Formula	Space group	Method	Cell volume per atom [Å³/atom]
monoclinic Ga5P3AsSb	#8	r2SCAN meta-GGA	22.4